Calculated properties

Compound & Case & Method & Remark & Bader charge of the Ga atom [e] & Total Bader charge of the ligands [e] & Outward displacement of the Ga atom [Å] & Length of the Ga atom's shortest bond to the surface [Å] & Number of the Ga atom's remaining bonds to the surface \\
\hline
fivefold-coordinated site on GaF3(01-12) & top Ga atom (originally bonded to 5 F) carrying 2 hfac (the surface has 2 F fewer), 2.01 nm² cell & r2SCAN+rVV10 & a state may be metastable & 2.23 & -1.35 & 0.35 & 1.86 & 4 \\